At the r²SCAN level, ZrNi$_3$Zn$_9$ (C2/m, #12) shows an interband ε$_2$ at 0.5 eV of 130, an interband ε$_2$ at 0.75 eV of 82, an interband ε$_2$ at 1 eV of 44, an interband ε$_2$ at 1.25 eV of 26, an interband ε$_2$ at 1.5 eV of 22 and an interband ε$_2$ at 2 eV of 16. According to r²SCAN, ScCuZn$_3$ (P2$_1$/m, #11) has an interband ε$_2$ at 3 eV of 13 and an interband ε$_2$ at 5 eV of 9.8. At the r²SCAN level, NiIrB (F-43m) shows an interband ε$_2$ at 3 eV of 9.4 and an interband ε$_2$ at 5 eV of 10. According to r²SCAN, Ba$_2$Pd$_6$SnB (R-3m, #166) has an interband ε$_2$ at 0.5 eV of 75, an interband ε$_2$ at 0.75 eV of 45, an interband ε$_2$ at 1 eV of 21, an interband ε$_2$ at 1.25 eV of 13, an interband ε$_2$ at 1.5 eV of 12 and an interband ε$_2$ at 2 eV of 19. At the r²SCAN level, CaMg$_8$Zn$_4$ (I4/mmm, #139) shows an interband ε$_2$ at 3 eV of 6.6 and an interband ε$_2$ at 5 eV of 1.7. According to r²SCAN, Co$_2$NiPdAl$_4$ (R-3m, #166) has an interband ε$_2$ at 0.5 eV of 16, an interband ε$_2$ at 0.75 eV of 7.9, an interband ε$_2$ at 1 eV of 9.4, an interband ε$_2$ at 1.25 eV of 8.7, an interband ε$_2$ at 1.5 eV of 8.1 and an interband ε$_2$ at 2 eV of 11. According to r²SCAN, Ba$_3$Ga$_2$Ge$_4$ (C2/m, #12) has an interband ε$_2$ at 3 eV of 15 and an interband ε$_2$ at 5 eV of 7.9. According to r2SCAN+rVV10, CsGaSnTe$_3$ (Cmcm, #63) has an interband ε$_2$ at 0.5 eV of 8.0, an interband ε$_2$ at 0.75 eV of 4.2, an interband ε$_2$ at 1 eV of 3.6, an interband ε$_2$ at 1.25 eV of 2.0, an interband ε$_2$ at 1.5 eV of 1.5 and an interband ε$_2$ at 2 eV of 5.9. According to r²SCAN, Ba2In2Sn3 (C2/m) has an interband ε$_2$ at 3 eV of 15 and an interband ε$_2$ at 5 eV of 4.7. At the r²SCAN level, LaMg3Ir (P21/m) shows an interband ε$_2$ at 3 eV of 10 and an interband ε$_2$ at 5 eV of 5.3. According to r²SCAN, In$_3$Ga$_8$Sn (P3m1, #156) has an interband ε$_2$ at 0.5 eV of 313, an interband ε$_2$ at 0.75 eV of 150, an interband ε$_2$ at 1 eV of 94, an interband ε$_2$ at 1.25 eV of 61, an interband ε$_2$ at 1.5 eV of 36 and an interband ε$_2$ at 2 eV of 15. At the r²SCAN level, Rh$_5$Zn$_6$Ga (Immm, #71) shows an interband ε$_2$ at 3 eV of 10 and an interband ε$_2$ at 5 eV of 9.2. According to r²SCAN, Mg$_3$Ni$_6$Si$_2$ (Im-3m, #229) has an interband ε$_2$ at 0.5 eV of 30, an interband ε$_2$ at 0.75 eV of 45, an interband ε$_2$ at 1 eV of 43, an interband ε$_2$ at 1.25 eV of 35, an interband ε$_2$ at 1.5 eV of 26 and an interband ε$_2$ at 2 eV of 18. According to r²SCAN, dysprosium cobalt boride (DyCo3B2) (No. 191) has an interband ε$_2$ at 0.5 eV of 51, an interband ε$_2$ at 0.75 eV of 38, an interband ε$_2$ at 1 eV of 31, an interband ε$_2$ at 1.25 eV of 31, an interband ε$_2$ at 1.5 eV of 28 and an interband ε$_2$ at 2 eV of 21. According to r²SCAN, LaRu$_2$Ga$_2$ (I4/mmm, #139) has an interband ε$_2$ at 0.5 eV of 45, an interband ε$_2$ at 0.75 eV of 61, an interband ε$_2$ at 1 eV of 52, an interband ε$_2$ at 1.25 eV of 32, an interband ε$_2$ at 1.5 eV of 30 and an interband ε$_2$ at 2 eV of 30. According to r²SCAN, ScIrPtSn (F-43m, #216) has an interband ε$_2$ at 3 eV of 12 and an interband ε$_2$ at 5 eV of 14.